Simulation summary

[DFT-PBEsol] grain-boundary diffusion of H along the Σ11 (113)[11̄0] symmetric tilt boundary of fcc Ir (remark: the same calculation in r2SCAN missed its lab check): energy of the substitutional H above the most stable state of H there = 1.08 eV, energy of the interstitial H above the most stable state of H there = 0.00 eV
[RPBE] hydrogen diffusion along the (001) Σ5 twist boundary in fcc Cu (remark: the same calculation in r2SCAN missed its lab check): energy of the substitutional H above the most stable state of H there = 0.51 eV, energy of the interstitial H above the most stable state of H there = 0.00 eV
[rev-vdW-DF2] H diffusion in bulk Ru (remark: the same calculation in r2SCAN missed its lab check): energy of the substitutional H above the most stable state of H there = 2.42 eV, energy of the interstitial H above the most stable state of H there = 0.00 eV